Formula	Space group	Case	Theory	Remark	Result
tetragonal MgY₄Ag₅	P4/mmm	neutral native silver interstitial, 40 atoms per supercell	r2SCAN+D3(BJ)-ATM	-	electronic DOS in a window of about ±0.4 eV centered on the Fermi energy 0.608 states/eV per atom
hexagonal Ta₂RuAl₃	P6₃/mmc	-	HSEsol+SOC	-	electronic DOS in a window of about ±0.4 eV centered on the Fermi energy 0.482 states/eV per atom
monoclinic Cu₂AlS₃	Cc	lead-for-aluminum substitution, 1/6 substitution	r2SCAN+SOC	-	electronic DOS in a window of about ±0.4 eV centered on the Fermi energy 0.476 states/eV per atom
hexagonal Cr₅Ge₃C	P6₃/mcm	boron-for-carbon substitution, dopant: B, 25%	SCAN+rVV10	-	electronic DOS in a window of about ±0.4 eV centered on the Fermi energy 0.637 states/eV per atom; spin polarisation near the Fermi level 11.93 %; total magnetic moment per cell 25.55 μB; largest local magnetic moment (spin contribution) 2.019 μB
orthorhombic HfCoSi	Pnma	cadmium-for-hafnium substitution, 1/8 substitution	r2SCAN	-	electronic DOS in a window of about ±0.4 eV centered on the Fermi energy 0.637 states/eV per atom
Zr4MoIn3	P4/mmm	Ta substituting for Zr (13-fold site), 1 in 16	OFR2	-	electronic DOS in a window of about ±0.4 eV centered on the Fermi energy 0.643 states/eV per atom
tetragonal ZrNi₅Si	P4/mmm	platinum-for-nickel substitution (12-fold site), 1/20 substitution	PBEsol	-	electronic DOS in a window of about ±0.4 eV centered on the Fermi energy 0.332 states/eV per atom
CaLa2SnN	P2/m	As substituting for Sn, 1 in 6	PBEsol	-	electronic DOS in a window of about ±0.4 eV centered on the Fermi energy 0.520 states/eV per atom
Ca3Pd2Sn3	P-1	-	HSE06	-	electronic DOS in a window of about ±0.4 eV centered on the Fermi energy 0.324 states/eV per atom
cubic MgNi₂	Fd3̄m	-	LDA	-	electronic DOS in a window of about ±0.4 eV centered on the Fermi energy 0.862 states/eV per atom
beta-W-type Nb₃In	-	gold-for-indium substitution, dopant: Au, 25%	OFR2	-	electronic DOS in a window of about ±0.4 eV centered on the Fermi energy 1.231 states/eV per atom
rhombohedral La₂RuNi₃	R3̄m	-	PBEsol	-	electronic DOS in a window of about ±0.4 eV centered on the Fermi energy 0.798 states/eV per atom
trigonal tantalum digermanide	P3₂12	zinc-for-germanium substitution, 1/18 substitution	HSE06	doubtful: the average over energy may be far from the value at the Fermi level itself, and can even change the other way	electronic DOS in a window of about ±0.4 eV centered on the Fermi energy 0.245 states/eV per atom
Fe2ZnAl	P4/mmm	-	HSE12s	-	electronic DOS in a window of about ±0.4 eV centered on the Fermi energy 0.268 states/eV per atom; spin polarisation near the Fermi level -33.45 %; largest local magnetic moment (spin contribution) 3.165 μB
hexagonal IrCo₆Ni	P6̄m2	neutral cobalt-site vacancy (site 2 of 2), 24 atoms per supercell	HSEsol	doubtful: the run may have ended in a false, metastable or unconverged electronic or spin state	electronic DOS in a window of about ±0.4 eV centered on the Fermi energy 0.337 states/eV per atom; spin polarisation near the Fermi level -36.05 %; total magnetic moment per cell 38.91 μB; largest local magnetic moment (spin contribution) 2.160 μB
tetragonal Hf₂Au₂In	P4₂/mnm	thallium-for-indium substitution, 1/8 substitution	r2SCAN	-	electronic DOS in a window of about ±0.4 eV centered on the Fermi energy 0.508 states/eV per atom
rhombohedral Ti₄BiSb₃	R3	-	MS2	-	electronic DOS in a window of about ±0.4 eV centered on the Fermi energy 0.606 states/eV per atom
rhombohedral Mg₂VIn₃S₈	R3̄m	neutral magnesium-on-indium antisite defect, 28 atoms per supercell	LDA	-	electronic DOS in a window of about ±0.4 eV centered on the Fermi energy 0.270 states/eV per atom; spin polarisation near the Fermi level 97.53 %; total magnetic moment per cell 3 μB; largest local magnetic moment (spin contribution) 1.780 μB
rock-salt LaS	Fm-3m	neutral H interstitial, 32-atom cell	r2SCAN	-	electronic DOS in a window of about ±0.4 eV centered on the Fermi energy 0.514 states/eV per atom
cubic perovskite BaNbO₃	Pm3̄m	titanium-for-niobium substitution, dopant: Ti, 12.5%	PBEsol	-	electronic DOS in a window of about ±0.4 eV centered on the Fermi energy 0.260 states/eV per atom
tetragonal AgCu₃Zn₄	P4/mmm	neutral zinc-on-copper antisite defect (site 3 of 3), 32 atoms per supercell	LDA	-	electronic DOS in a window of about ±0.4 eV centered on the Fermi energy 0.248 states/eV per atom
trigonal Ta₂NbWS₈	P3m1	neutral niobium-site vacancy, 48 atoms per supercell	HSE06	-	electronic DOS in a window of about ±0.4 eV centered on the Fermi energy 0.378 states/eV per atom
cubic VRh₃	Pm3̄m	zirconium-for-vanadium substitution, 1/8 substitution	PBEsol	-	electronic DOS in a window of about ±0.4 eV centered on the Fermi energy 0.733 states/eV per atom
orthorhombic Fe₂CoSn₃	Cmmm	platinum-for-cobalt substitution, 1/6 substitution	PBEsol	-	electronic DOS in a window of about ±0.4 eV centered on the Fermi energy 0.854 states/eV per atom; spin polarisation near the Fermi level -40.50 %; total magnetic moment per cell 14.59 μB; largest local magnetic moment (spin contribution) 1.555 μB
hexagonal Y₆FeIn₂	P6̄2m	-	r2SCAN	-	electronic DOS in a window of about ±0.4 eV centered on the Fermi energy 0.820 states/eV per atom; spin polarisation near the Fermi level 25.76 %; largest local magnetic moment (spin contribution) 2.681 μB
trigonal ordered CaAuP₀.₅Sb₀.₅	P3m1	-	HSE06	doubtful	electronic DOS in a window of about ±0.4 eV centered on the Fermi energy 0.138 states/eV per atom
La2Cu4GeSb3	P-4m2	-	rev-vdW-DF2	-	electronic DOS in a window of about ±0.4 eV centered on the Fermi energy 0.234 states/eV per atom
trigonal Au₄Ag₅InSn₂	P3m1	-	HSE06	-	electronic DOS in a window of about ±0.4 eV centered on the Fermi energy 0.267 states/eV per atom
triclinic CaRhAl₁₁	P1̄	neutral carbon interstitial, 26 atoms per supercell	r2SCAN	-	electronic DOS in a window of about ±0.4 eV centered on the Fermi energy 0.335 states/eV per atom
tetragonal La₁₄YAl	P4/mmm	neutral lanthanum-site vacancy (site 4 of 5), 32 atoms per supercell	PBEsol	-	electronic DOS in a window of about ±0.4 eV centered on the Fermi energy 1.459 states/eV per atom
Sr2CaZn3Sn4	C222	-	optPBE-vdW	-	electronic DOS in a window of about ±0.4 eV centered on the Fermi energy 0.290 states/eV per atom
Pd5CuAl6	P2/m	neutral O interstitial, 24-atom cell	PBEsol	-	electronic DOS in a window of about ±0.4 eV centered on the Fermi energy 0.261 states/eV per atom